hybrid DFT (HSE06) gives TiMn2O5 [C2/c] an average volume per atom of 10.6 Å3/atom.